{"formula": "SrCaLa2In4", "sg": "R-3m", "case": "Ga substituting for In (14-fold site), 1 in 16", "xc": "r²SCAN", "ΔE_sub [eV]": 0.17}
{"formula": "Bi2Te3-type indium(III) telluride", "sg": "R-3m, no. 166", "case": "silicon dopant on an indium site, 1 out of 14", "xc": "PET-OMat-S (machine-learned potential)", "remark": "doubtful: it includes the strain energy of another functional's geometry", "ΔE_sub [eV]": 0.89}